HfSiO4 (I41/amd), O monovacancy next to a Si-on-Hf antisite defect, charge +2, Cs symmetry, local vibrational mode: the 3rd highest of 5, mostly of atoms other than the defect's Si, in a phonon gap by r²SCAN => share of the mode's kinetic energy (on a nearby Si, the higher in share of 2 such) 0.15, share of the mode's kinetic energy (on a nearby Si, the lower in share of 2 such) 0.13, share of the mode's kinetic energy (on an O 1.83 Å from the defect's Si, the higher in share of 2 such) 0.12, share of the mode's kinetic energy (on an O 1.83 Å from the defect's Si, the lower in share of 2 such) 0.10, share of the mode's kinetic energy (on a nearby O) 0.08, share of the mode's kinetic energy (on a Si 2.65 Å from the defect's Si) 0.06
amorphous In-Ga oxide (In:Ga = 3:1), O atom (bonded to 3 In at 1.98 to 2.07 Å), defect-free, quenched sample 2 by r2SCAN with semicore states (remark: such values missed their lab check; a learned potential made the glass) => quadrupole coupling C_Q of ¹⁷O 5.54 MHz
three-coordinated Si defect (2 × Si, 1 × O neighbors) near the interface of Si(001) with HfSiO4, 0.7 Å into the Si from interface 1, the upper (001) face of Si against HfSiO4, total charge 0, reaction: Si• + H2 → Si-H + H by HSE06 (remark: one path at one site in one model; the released atom ends up bonded, not free; this method missed its lab check) => energy of the initial state relative to the neutral dangling bond alone and H2 in the gas 0.20 eV, energy of the transition state relative to the neutral dangling bond alone and H2 in the gas 0.87 eV, reaction energy from separated reactants to separated products 0.99 eV
amorphous indium zinc oxide with an atomic In:Zn ratio of 1:3, Zn atom (neighbours O at 1.84, 1.89 and 1.97 Å; nearest metal Zn at 2.80 Å; 2.35 Å from the defect) at an O vacancy (charge +2; the missing O was bonded to 2 In and 1 Zn; nearest metals In at 2.3 Å, Zn at 2.3 Å, In at 2.7 Å, Zn at 2.8 Å and Zn at 2.9 Å) by r2SCAN ΔSCF (remark: not checked against measurements; a learned potential made the glass; without the cell's charged background, about 0.2 eV higher per unit of positive charge) => core-level Zn 2p binding-energy shift (relative to its element's mean in the defect-free film) 0.65 eV